First-principles data

Crystal & Case & Method & Remark & Result \\
\hline
clean (110) facet of Mo & reaction AlCl3 → AlCl* + Cl* + Cl* at a full inhibitor layer of (dimethylamino)trimethylsilane (bound by SiMe3(NMe2) → SiC5H14N* + ½ H2; 2.0 per nm²), lateral cell area 1.54 nm², under 10 Pa of gas & transition-state theory on r2SCAN+rVV10 & not checked against measurements; a higher saddle may lie on the way; the inhibitors move aside, over an unknown barrier; with estimated vibrations & log10 of the first-order pre-exponential factor for reaction of the adsorbed species in s⁻¹ at 250 °C 13.1; lg(k/s⁻¹) for the reaction starting from the adsorbed state, 250 °C 12.3 \\
O-MoO$_2$Br* product of O-H* + MoO$_2$Br$_2$ → O-MoO$_2$Br* + HBr on hydroxylated monoclinic ZrO$_2$(-111) with 4.5 bridging OH/nm² & reaction MoO2Br* + H2 → (MoO2Br·H2)* (with its H-H bond parted), lateral cell area 1.33 nm², under 10 Pa of gas & transition-state theory on r2SCAN+rVV10 & not checked against measurements; with estimated vibrations & log10 of the first-order pre-exponential factor for reaction of the adsorbed species in s⁻¹ at 250 °C 11.2; lg(k/s⁻¹) for the reaction starting from the adsorbed state, 250 °C -5.0 \\
bare TiN(100) & reaction MoO2(acac)2 → C10H13MoO6* + H* (by C-H scission, with the H going to the surface's N; MoO2(acac)2 = bis(acetylacetonato)dioxomolybdenum), 1.78 nm² cell, gas at 10 Pa & transition-state theory on r2SCAN+rVV10 & this method missed its lab check on sticking probabilities; crowded by its periodic images; the adsorbed molecule has a nearly broken bond; with estimated vibrations & log10 of the first-order pre-exponential factor for reaction of the adsorbed species in s⁻¹ at 250 °C 11.5; lg(k/s⁻¹) for the reaction starting from the adsorbed state, 250 °C 2.3 \\
clean (0001) facet of Ru & reaction Ru(tmm)(CO)3 → C7H5O3Ru* + H* (by C-H scission; Ru(tmm)(CO)3 = tricarbonyl(trimethylenemethane)ruthenium) at a full inhibitor layer of butylamine (bound by BuNH2 → C4H10N* + ½ H2; 2.5 per nm²), lateral cell area 1.57 nm², under 10 Pa of gas & transition-state theory on r2SCAN+rVV10 & not checked against measurements; the inhibitors move aside, over an unknown barrier; with estimated vibrations & log10 of the first-order pre-exponential factor for reaction of the adsorbed species in s⁻¹ at 250 °C 12.5 \\
(2×1)-reconstructed Si(100) with each dimer capped by one OH and one H (OH groups all on the same side of the row) & reaction O-H* + Ru(tmm)(CO)3 → O-Ru(CO)3(tmm·H)* (Ru(tmm)(CO)3 = tricarbonyl(trimethylenemethane)ruthenium) at a full inhibitor layer of (dimethylamino)trimethylsilane (bound by SiMe3(NMe2) + H* → SiC3H9* + C2H7N; 3.4 per nm²), less one molecule per cell,, lateral cell area 1.18 nm², under 10 Pa of gas & transition-state theory on r2SCAN+rVV10 & not checked against measurements; with estimated vibrations & log10 of the first-order pre-exponential factor for reaction of the adsorbed species in s⁻¹ at 250 °C 12.4; lg(k/s⁻¹) for the reaction starting from the adsorbed state, 250 °C -2.8 \\
hydroxylated h-La$_2$O$_3$(0001) with 10.0 OH nm⁻² & reaction HfCl4 → HfCl3* + Cl* at a full inhibitor layer of butanethiol (bound by BuSH + OH* → C4H9S* + H2O; 5.8 per nm²), lateral cell area 1.20 nm², under 10 Pa of gas & transition-state theory on r2SCAN+rVV10 & not checked against measurements; an unconfirmed saddle; the inhibitors move aside, over an unknown barrier; the slab has a lower form; the surface has many forms, and lower ones may exist; with estimated vibrations & log10 of the first-order pre-exponential factor for reaction of the adsorbed species in s⁻¹ at 250 °C 10.4; lg(k/s⁻¹) for the reaction starting from the adsorbed state, 250 °C -8.9 \\
clean (0001) facet of Co & reaction Hf(MeCp)2Me2 → Hf(MeCp)2Me* + Me* (Hf(MeCp)2Me2 = dimethylbis(methylcyclopentadienyl)hafnium), lateral cell area 1.47 nm², under 10 Pa of gas & transition-state theory on r2SCAN+rVV10 & this method missed its lab check on sticking probabilities; a higher saddle may lie on the way; the saddle may be that of another motion & log10 of the first-order pre-exponential factor for reaction of the adsorbed species in s⁻¹ at 250 °C 13.3 \\
clean (111) facet of Cu & reaction [CH3S]* + Ru(tmm)(CO)3 → [CH3S]Ru(tmm)(CO)2* + CO (Ru(tmm)(CO)3 = tricarbonyl(trimethylenemethane)ruthenium) at a full inhibitor layer of methanethiol (bound by MeSH → CH3S* + ½ H2; 6.1 per nm²), lateral cell area 1.48 nm², under 10 Pa of gas & transition-state theory on r2SCAN+rVV10 & not checked against measurements; an unconfirmed saddle; with estimated vibrations & log10 of the first-order pre-exponential factor for reaction of the adsorbed species in s⁻¹ at 250 °C 12.6; lg(k/s⁻¹) for the reaction starting from the adsorbed state, 250 °C -6.1; log10 of the probability of reaction per gas-surface collision at 250 °C -19.9 \\
clean (110) facet of W & reaction Si(OH)(OtBu)3 → Si(OH)(OtBu)2* + OtBu* (Si(OH)(OtBu)3 = tris(tert-butoxy)(hydroxy)silane) at a full inhibitor layer of (dimethylamino)trimethylsilane (bound by SiMe3(NMe2) → SiC5H14N* + ½ H2; 2.0 per nm²), lateral cell area 1.48 nm², under 10 Pa of gas & transition-state theory on r2SCAN+rVV10 & not checked against measurements; from a constrained structure, not a true saddle; the inhibitors move aside, over an unknown barrier; with estimated vibrations & log10 of the first-order pre-exponential factor for reaction of the adsorbed species in s⁻¹ at 250 °C 11.5; lg(k/s⁻¹) for the reaction starting from the adsorbed state, 250 °C -50.6 \\
amorphous SiO$_2$ with 4.1 OH/nm² & reaction O-[C3H9Si]* + Ni(dmap)2 → O-Ni(dmap)* + [C3H9Si]dmap (Ni(dmap)2 = bis(1-dimethylamino-2-propoxo)nickel) at a full inhibitor layer of (dimethylamino)trimethylsilane (bound by SiMe3(NMe2) + H* → SiC3H9* + C2H7N; 2.8 per nm²), less one molecule per cell,, lateral cell area 1.45 nm², under 10 Pa of gas & transition-state theory on r2SCAN+rVV10 & not checked against measurements; one patch of a glass that a learned potential made; the slab has a lower form; with estimated vibrations & log10 of the first-order pre-exponential factor for reaction of the adsorbed species in s⁻¹ at 250 °C 9.8; lg(k/s⁻¹) for the reaction starting from the adsorbed state, 250 °C -16.9 \\
monoclinic HfO$_2$(001) after amination to coverages of 3.8 nm⁻² bridging NH$_2$ and 3.8 nm⁻² bridging OH & reaction O-H* + MoO2Cl2 → O-MoO2Cl* + HCl at a full inhibitor layer of aniline (bound by aniline + NH2* → C6H6N* + NH3; 3.8 per nm²), lateral cell area 1.06 nm², under 10 Pa of gas & transition-state theory on r2SCAN+rVV10 & not checked against measurements; from a constrained structure, not a true saddle; the slab has a lower form; with estimated vibrations & log10 of the first-order pre-exponential factor for reaction of the adsorbed species in s⁻¹ at 400 °C 11.8; lg(k/s⁻¹) for the reaction starting from the adsorbed state, 400 °C -0.4 \\
bare cubic TaN(100), distorted & reaction butanal → C4H7O* + H* (by C-H scission, with the H going to the surface's N), lateral cell area 1.54 nm², under 10 Pa of gas & transition-state theory on r2SCAN+rVV10 & this method missed its lab check on sticking probabilities; a bond of the adsorbed molecule is much longer than in the gas; its electronic state is in doubt; the ideal slab's distortion is peculiar to this cell & log10 of the first-order pre-exponential factor for reaction of the adsorbed species in s⁻¹ at 250 °C 12.3; lg(k/s⁻¹) for the reaction starting from the adsorbed state, 250 °C 2.0 \\